Simulation summary

LaCoHf2N4 (Cmcm, No. 63)
functional: r²SCAN
elastic constant (C44): 97.6 GPa
elastic constant (C55): 106 GPa
elastic constant (C66): 113 GPa

Sc7IrBr12 (R-3, No. 148)
functional: r²SCAN+rVV10
states at Fermi level with spin-orbit coupling: 0.51 per eV per atom